CuMg4O5 (space group I4/mmm) | r²SCAN+U | principal component of the electric field gradient at the copper site 22.0 ×10²¹ V/m² | asymmetry parameter of the electric field gradient at Cu 0.00 | Cu quadrupolar coupling constant C_Q (absolute value) 117 MHz | Cu NQR frequency ν_NQR (highest line) 58.5 MHz
aluminum bromide (space group P21/c) | r²SCAN+rVV10 | principal component of the electric field gradient at the aluminum site -3.49 ×10²¹ V/m² | asymmetry parameter of the electric field gradient at Al 0.70 | Al quadrupolar coupling constant C_Q (absolute value) 12.4 MHz | Al NQR frequency ν_NQR (highest line) 3.44 MHz
VNi3Zn2 (space group P4/mmm) | r2SCAN | principal component of the electric field gradient at the vanadium site 0.98 ×10²¹ V/m² | asymmetry parameter of the electric field gradient at V 0.00 | V quadrupolar coupling constant C_Q (absolute value) 1.23 MHz | V NQR frequency ν_NQR (highest line) 0.264 MHz | principal component of the electric field gradient at the zinc site -1.36 ×10²¹ V/m² | asymmetry parameter of the electric field gradient at Zn 0.00
RhFeYSi2 (space group I-4m2) | r2SCAN | principal component of the electric field gradient at the silicon site 1.88 ×10²¹ V/m² | asymmetry parameter of the electric field gradient at Si 0.45